First-principles data

Y3CoRu2 (space group P4/mmm)
functional: DFT (r2SCAN)
states at the Fermi level: 0.47 per eV per atom

Ca-Ni-Pt compound CaNi2Pt3 (space group No. 191)
functional: DFT (r2SCAN)
net magnetic moment: 0.0 μB per atom

tantalum iron boride (TaFe2B2) (space group No. 11)
functional: DFT (r2SCAN)
states at the Fermi level per eV per atom of its element (Ta 5d): 0.49
states at the Fermi level per eV per atom of its element (Fe 3d): 0.72
states at the Fermi level per eV per atom of its element (B 2p): 0.15

Y-Sc-Ga compound YSc4Ga5 (space group No. 123)
functional: DFT (r2SCAN)
electrons per atom (filled shells, Y 4d): 2.2
band centre from the Fermi level (filled shells, Y 4d): -2.32 eV
electrons per atom (filled shells, Sc 3d): 1.9
band centre from the Fermi level (filled shells, Sc 3d): -2.03 eV
electrons per atom (filled shells, Ga 4s): 1.2
band centre from the Fermi level (filled shells, Ga 4s): -6.75 eV

GaTiSe3 (space group P21/m)
functional: r²SCAN+rVV10
formation energy: -1.0 eV per atom

Fe-Co-Pt compound FeCo6Pt (space group No. 12)
functional: DFT (r2SCAN)
formation energy: 0.0 eV per atom

Fr2LiYI6 (space group Fm-3m)
functional: r²SCAN+rVV10
distance to the next valence band: 0.00 eV

yttrium palladium arsenide (Y3Pd4As4) (space group No. 71)
functional: DFT (r2SCAN)
electrons per atom (filled shells, Y 4d): 2.1
band centre from the Fermi level (filled shells, Y 4d): -3.12 eV
electrons per atom (filled shells, Pd 4d): 9.2
band centre from the Fermi level (filled shells, Pd 4d): -3.47 eV
electrons per atom (filled shells, As 4s): 1.5
band centre from the Fermi level (filled shells, As 4s): -11.90 eV

As1 Ru2 Sb1 Ta2 (space group No. 6)
functional: DFT (r2SCAN)
shear modulus: 75.2 GPa
Young's modulus: 200 GPa
Poisson ratio: 0.33
density: 11.4 g/cm³
hydrostatic bulk modulus: 198 GPa
universal anisotropy index: 0.05

La-Mg-In compound LaMgIn6 (space group No. 123)
functional: DFT (r2SCAN)
permittivity at 633 nm (ε1): -27
permittivity at 633 nm (ε2): 19

cubic Cs2AgBiI6
functional: r²SCAN+rVV10
nearest neighbours (Ag–I): 2.95 Å
nearest neighbours (Bi–I): 3.05 Å
nearest neighbours (Cs–I): 4.25 Å

Y2RhIrIn4 (space group Amm2)
functional: DFT (r2SCAN)
resistivity times mean free path along worst axis: 17.0 ×10⁻¹⁶ Ω m²

O10 Si3 Sr1 Y2 (space group No. 2)
functional: DFT (r2SCAN)
shear modulus: 50.4 GPa
Young's modulus: 129 GPa
Poisson ratio: 0.28
density: 4.11 g/cm³
hydrostatic bulk modulus: 96.9 GPa
universal anisotropy index: 1.5

C8H10N16O5 (space group No. 15)
functional: r²SCAN+rVV10
nearest neighbours (H–O): 0.97 Å
nearest neighbours (H–N): 1.01 Å
nearest neighbours (O–N): 1.24 Å
nearest neighbours (N–N): 1.31 Å
nearest neighbours (C–N): 1.32 Å

terbium hydride (TbH3) (space group No. 225)
functional: DFT (r2SCAN)
mean Bader charge (Tb): 1.86 e
mean Bader charge (H): -0.62 e

La-Y-Pt compound LaYPt4 (space group No. 216)
functional: DFT (r2SCAN)
interband ε2 (3 eV): 16
interband ε2 (5 eV): 8.8

Cu-Zn-Sn compound Cu6ZnSn (space group No. 187)
functional: DFT (r2SCAN)
interband ε2 (0.5 eV): 91
interband ε2 (0.75 eV): 69
interband ε2 (1 eV): 28
interband ε2 (1.25 eV): 12
interband ε2 (1.5 eV): 8.0
interband ε2 (2 eV): 5.2

strontium nickel scandium selenide (SrNiScSe3) (space group No. 63)
functional: DFT (r2SCAN)
electrons per atom (filled shells, Ni 3d): 8.8
band centre from the Fermi level (filled shells, Ni 3d): -1.94 eV
electrons per atom (filled shells, Sc 3d): 1.7
electrons per atom (filled shells, Se 4p): 5.0
band centre from the Fermi level (filled shells, Se 4p): -3.63 eV

La-Lu-Ni-Al compound LaLuNi2Al4 (space group No. 38)
functional: DFT (r2SCAN)
mean Bader charge (La): 1.27 e
mean Bader charge (Lu): 1.52 e
mean Bader charge (Ni): -3.02 e
mean Bader charge (Al): 0.81 e

Li-Pb compound Li3Pb (space group No. 225)
functional: DFT (r2SCAN)
unscreened plasma energy of free electrons: 5.86 eV
lowest plasmon: 2.08 eV
width of clear window above plasmon: 0.57 eV
plasmonic quality −ε1/ε2 at 633 nm: 1.5
sunlight absorbed by an opaque piece: 35 %
daylight through a 10 nm film: 87 %

Li6Eu5Sn9 (space group Cmcm)
functional: DFT (r2SCAN)
mean Bader basin volume (Li): 4.1 Å³
mean Bader basin volume (Eu): 23.1 Å³
mean Bader basin volume (Sn): 42.3 Å³

Cl2 F1 K1 Sn1 (space group No. 11)
functional: r²SCAN + SOC
valence spin splitting: 0.00 meV
valence spin splitting coefficient α: 0.00 eV Å
conduction spin splitting: 0.00 meV
conduction spin splitting coefficient α: 0.00 eV Å

holmium copper silicide (Ho3Cu4Si4) (space group No. 71)
functional: DFT (r2SCAN)
shear modulus: 85.6 GPa
Young's modulus: 207 GPa
Poisson ratio: 0.21
density: 7.92 g/cm³
hydrostatic bulk modulus: 118 GPa
universal anisotropy index: 0.08

calcium gallium germanide (Ca2Ga3Ge) (space group No. 8)
functional: DFT (r2SCAN)
unscreened plasma energy of free electrons: 3.62 eV
least unscreened plasma energy over polarisations: 3.05 eV
lowest plasmon: 13.51 eV
sunlight absorbed by an opaque piece: 43 %
daylight through a 10 nm film: 20 %
width of hyperbolic range: 0.00 eV

F1 S1 Sr1 (space group No. 64)
functional: DFT (r2SCAN)
bulk modulus: 61 GPa

La-Pt-In compound LaPt2In5 (space group No. 71)
functional: DFT (r2SCAN)
permittivity at 633 nm (ε1): -4.8
permittivity at 633 nm (ε2): 28

B5 Ca4 H5 O20 Si3 (space group No. 1)
functional: hybrid DFT (HSE06)
theoretical band gap: 7.5 eV

Fe2 Mn3 O24 P6 Sn1 (space group No. 1)
functional: r²SCAN+U
bulk modulus: 137 GPa

europium osmium oxide (EuOsO4) (space group No. 2)
functional: hybrid DFT (HSE06)
theoretical least direct gap: 1.41 eV

scandium zinc carbide (Sc3ZnC) (space group No. 221)
functional: DFT (r2SCAN)
mean Bader basin volume (Sc): 12.3 Å³
mean Bader basin volume (Zn): 35.6 Å³
mean Bader basin volume (C): 18.1 Å³

calcium cobalt hafnium oxide (Ca2CoHfO6) (space group No. 14)
functional: r²SCAN+U
distance to the next valence band of its spin: 0.00 eV

Be3 O8 P2 (space group No. 15)
functional: DFT (r2SCAN)
electrons per atom (filled shells, P 3p): 1.1
band centre from the valence band top (filled shells, P 3p): -5.31 eV
electrons per atom (filled shells, O 2p): 5.0
band centre from the valence band top (filled shells, O 2p): -2.96 eV